Simulation summary

HfPtGa5 (P4/mmm)
functional: r²SCAN
dNN(Pt–Ga): 2.56 angstrom
NN Ga–Ga separation: 2.82 angstrom
dNN(Hf–Ga): 2.85 angstrom

LaZnInS3 (Pnma)
functional: r²SCAN
E above hull: 100 meV atom⁻¹
cohesive energy: 4.17 eV atom⁻¹
crystal density: 4.74 g cm⁻³

Ba4SrB3N6 (Im-3m)
functional: r²SCAN
intraband plasma frequency: 1.77 eV
Fermi-surface rms average of vF: 1.68 ×10⁵ m/s
bulk resistivity × electron mean free path: 32.5 ×10⁻¹⁶ Ω m²

Sc4Ag3Zn2 (C2/m)
functional: r²SCAN
average volume per atom: 18.9 Å3/atom

C12H7Cl4NO2S (P-1)
functional: r²SCAN+rVV10
Bader partial charge averaged over C sites: 0.06 e
Bader partial charge averaged over H sites: 0.17 e
Bader partial charge averaged over O sites: -1.38 e
Bader partial charge averaged over N sites: -1.50 e
Bader partial charge averaged over S sites: 3.22 e
Bader partial charge averaged over Cl sites: -0.23 e

NaVTe2 (C2/m)
functional: r²SCAN+rVV10
real part of the dielectric function at 633 nm: 8.2
absorptive part ε2 of the complex permittivity for 633 nm light: 4.5

double perovskite Ba2YbRuO6
functional: r²SCAN
per-atom electron population of the occupied Ba(5p) states: 5.9
Ba 5p-band center vs. VBM (occupied states): -11.27 eV
per-atom electron population of the occupied Yb(5d) states: 1.4
Yb 5d-band center vs. VBM (occupied states): -3.42 eV
per-atom electron population of the occupied Yb(4f) states: 13
Yb 4f-band center vs. VBM (occupied states): -1.65 eV

LaIr2Zn2B (P4/mmm)
functional: r²SCAN
CIE 1976 lightness: 72
CIELAB a*: 3
b*: -1
C*: 3

KSrMoF6 (P-31c)
functional: r²SCAN+U
E above hull: 54 meV atom⁻¹
crystal density: 3.45 g cm⁻³

Ba2RuNbO6 (Fm-3m)
functional: r²SCAN
Curie temperature (Tc): 340 K
MFA critical temperature Tc: 440 K
Weiss constant θ: 440 K
total magnon bandwidth W_mag: 318 meV

Ba4YU3O12 (C2/m)
functional: HSE06
calculated smallest direct gap: 2.12 eV

BiAl2Te4 (I4/m)
functional: r²SCAN+rVV10 shifted to the HSE06 gap
index of refraction at 589 nm for light polarized perpendicular to the c-axis: 3.63
refractive index nc at 589 nm: 2.94

C13H16ClCuN3O3 (P-1)
functional: HSE06
calculated electronic band gap: 3.12 eV

Ag2HgF8 (P4/mcc)
functional: r²SCAN
dNN(Ag–F): 1.93 angstrom
dNN(Hg–F): 2.37 angstrom

CoIr (R-3m)
functional: r²SCAN
formation energy from the elements: 0.05 eV atom⁻¹

ordered Ta0.5Nb1.5P3O12 (R3)
functional: r²SCAN
m* of holes parallel to the (001) plane: 26 m0
hole effective mass along the c axis: 11 m0